Computed values

formula & space group & theory & result \\
\hline
Zr3TeBr7 & P3m1 & HSE06 hybrid DFT & maximum magnitude of the atomic-sphere moment μ(Zr) 0.54 μ_B \\
Fe$_{23}$O$_{25}$ & P$\bar{1}$ & HSE06 hybrid DFT & maximum magnitude of the atomic-sphere moment μ(Fe) 3.95 μ_B; maximum magnitude of the atomic-sphere moment μ(O) 0.16 μ_B \\
Li$_2$CeMoF$_8$ & P$\bar{1}$ & HSE06 hybrid DFT & maximum magnitude of the atomic-sphere moment μ(Mo) 1.75 μ_B; maximum magnitude of the atomic-sphere moment μ(Ce) 0.94 μ_B \\
In$_6$ReO$_{12}$ & R$\bar{3}$ & HSE06 hybrid DFT & maximum magnitude of the atomic-sphere moment μ(Re) 0.46 μ_B \\
Rb$_2$TiCl$_4$ & I4/mmm & HSE06 hybrid DFT & maximum magnitude of the atomic-sphere moment μ(Ti) 1.54 μ_B \\
RbCrW$_2$O$_8$ & P$\bar{3}$m1 & HSE06 hybrid DFT & maximum magnitude of the atomic-sphere moment μ(Cr) 2.41 μ_B \\
Ag$_4$HgF$_{12}$ & Immm & HSE06 hybrid DFT & maximum magnitude of the atomic-sphere moment μ(Ag) 0.73 μ_B; maximum magnitude of the atomic-sphere moment μ(F) 0.15 μ_B \\
K$_3$Pd$_2$O$_4$ & Cmcm & HSE06 hybrid DFT & maximum magnitude of the atomic-sphere moment μ(Pd) 0.32 μ_B; maximum magnitude of the atomic-sphere moment μ(O) 0.12 μ_B \\
CoSeO3·H2O & P2_1/c, No. 14 & HSE06 hybrid DFT & maximum magnitude of the atomic-sphere moment μ(Co) 2.61 μ_B \\
Li$_2$VOF$_4$ & Cc & HSE06 hybrid DFT & maximum magnitude of the atomic-sphere moment μ(V) 0.74 μ_B \\
PbNi$_3$(P$_2$O$_7$)$_2$ & P2$_1$/c & HSE06 hybrid DFT & maximum magnitude of the atomic-sphere moment μ(Ni) 1.75 μ_B \\
Sr2YCr3O8 & P4/mmm & HSE06 hybrid DFT & maximum magnitude of the atomic-sphere moment μ(Cr) 2.32 μ_B \\